DFT results

Cs6CdBr8 [Fm-3m] was studied in r²SCAN+rVV10, where its field gradient Vzz (Cs) equals 6.95 ×10²¹ V/m², its field gradient's asymmetry (Cs) equals 0.65, its quadrupole coupling size (Cs) equals 0.577 MHz, its highest NQR line (Cs) equals 0.118 MHz and its field gradient Vzz (Cd) equals 0.00 ×10²¹ V/m².